[r²SCAN ΔSCF on r²SCAN+rVV10 geometries] non-crystalline SiO2 carrying 4.1 fluorine atoms per nm² of surface, C atom (bonded to H and 2 N; C-N 1.32 to 1.33 Å) of intact adsorbed 1,2,4-triazole, 0.69 nm⁻² coverage (remark: not checked against measurements; one small patch, and a learned potential made the glass; the surface is metastable, as it has a lower form): core-level C 1s binding-energy shift (relative to C bonded to H and 2 N in gaseous triazole, 1.32 and 1.34 Å from its heavy neighbours) = 0.91 eV, initial-state part of the C 1s shift (relative to C bonded to H and 2 N in gaseous triazole, 1.32 and 1.34 Å from its heavy neighbours) = 1.81 eV, final-state (screening) part of the C 1s shift (relative to C bonded to H and 2 N in gaseous triazole, 1.32 and 1.34 Å from its heavy neighbours) = -0.90 eV
[RPBE] diffusion of the pair of substitutional S and a vacancy on Si sites along the (103)[010] symmetric tilt grain boundary in C11b MoSi2 (remark: not checked against measurements): migration barrier (along [010]) = 1.85 eV, migration barrier (along [-301]) = 2.29 eV, migration barrier in the easiest direction minus the bulk's = 0.80 eV, migration barrier in the easiest direction minus the bulk's, plus the segregation energy = -0.46 eV